First-principles data

[transition-state theory on HSE06-D3(BJ)//r2SCAN+rVV10] H/Ge(110) surface, H-covered everywhere but the reaction site, reaction SiF4(g) → SiF3* + F* (dissociative adsorption) at two bonded surface atoms (bare Ge and bare Ge), surface cell area 1.36 nm² (remark: r2SCAN+rVV10 missed its lab check on barriers; a higher saddle may lie on the way): log rate (base 10, s⁻¹ per free site) with the gas at 1 Torr as the initial state, at 300 °C = -3.3, log rate (base 10, s⁻¹ per free site) with the gas at 1 Torr as the initial state, at 400 °C = -2.5, log rate (base 10, s⁻¹ per free site) with the gas at 1 Torr as the initial state, at 500 °C = -1.9, log10 of the rate constant in s⁻¹ from the adsorbed state at 300 °C = 4.5, log10 of the rate constant in s⁻¹ from the adsorbed state at 400 °C = 5.5, log10 of the rate constant in s⁻¹ from the adsorbed state at 500 °C = 6.3
[transition-state theory on rev-vdW-DF2//r2SCAN+rVV10] a-SiO₂ with F at an areal density of 4.1 × 10¹⁴ cm⁻², etch step (*O)3SiF + ClF3(g) → (*O)2SiF2 + *OClF2 (ClF3 breaking the Si-O back bond), Si site with initial bond lengths Si-F 1.56 Å and Si-O 1.61, 1.62, 1.64 Å, breaking the 1.64 Å bond, 1.45 nm² cell (remark: r2SCAN+rVV10 missed its lab check on barriers; a lower path may exist; one patch of a glass that a learned potential made; one site of one small amorphous model; the surface is metastable, as it has a lower form): log10 of the rate of passage through the TS in s⁻¹ per free site from the gas-phase reactant at 1 Torr and 25 °C = -5.0, log10 of the rate of passage through the TS in s⁻¹ per free site from the gas-phase reactant at 1 Torr and 250 °C = -2.7, log10 of the rate of passage through the TS in s⁻¹ per free site from the gas-phase reactant at 1 Torr and 600 °C = -1.2, log10 of the rate constant in s⁻¹ for reaction from the adsorbed state at 25 °C = -0.3, log10 of the rate constant in s⁻¹ for reaction from the adsorbed state at 250 °C = 4.8, log10 of the rate constant in s⁻¹ for reaction from the adsorbed state at 600 °C = 7.5
[transition-state theory on HSE06-D3(BJ)//r2SCAN+rVV10 with a ωB97M-V cluster correction] H-covered Si₀.₅Ge₀.₅(100) surface (2×1, 1 H on each dimer atom), etch step (*Ge)2(*SiH)Ge• + CCl4(g) → (*Ge)2(*SiH)GeCl + CCl3(g) (the dangling bond taking Cl from CCl4), 1.22 nm² supercell (remark: r2SCAN+rVV10 missed its lab check on barriers; one random arrangement of the alloy; semilocal DFT tends to lower or remove radicals' barriers): log10 of the rate of passage through the TS in s⁻¹ per free site from the gas-phase reactant at 1 Torr and 25 °C = 2.9, log10 of the rate of passage through the TS in s⁻¹ per free site from the gas-phase reactant at 1 Torr and 250 °C = 2.7, log10 of the rate of passage through the TS in s⁻¹ per free site from the gas-phase reactant at 1 Torr and 600 °C = 2.7, log10 of the rate constant in s⁻¹ for reaction from the adsorbed state at 25 °C = 9.3, log10 of the rate constant in s⁻¹ for reaction from the adsorbed state at 250 °C = 10.8, log10 of the rate constant in s⁻¹ for reaction from the adsorbed state at 600 °C = 11.6
[transition-state theory on HSE06-D3(BJ)//r2SCAN+rVV10] H-terminated diamond(100)-(2×1) with one H per dimer atom, etch step Cl2(g) → 2 Cl (near the surface, with no covalent bond to it), with none of the surface's bonds parted (the first reaction of Cl2 near the C-C dimer bond of (*C)2(*CH)CH), surface unit cell of 1.01 nm² (remark: r2SCAN+rVV10 missed its lab check on barriers; a spin crossing wasn't calculated; another bond may react more easily; its electronic state is in doubt): lg(r/s⁻¹) per free surface site at 25 °C, starting from the gas at a pressure of 1 Torr = -24.7, lg(r/s⁻¹) per free surface site at 250 °C, starting from the gas at a pressure of 1 Torr = -12.6, lg(r/s⁻¹) per free surface site at 600 °C, starting from the gas at a pressure of 1 Torr = -5.9, log10 of the rate constant (s⁻¹) from the adsorbed state at 25 °C = -18.6, log10 of the rate constant (s⁻¹) from the adsorbed state at 250 °C = -5.2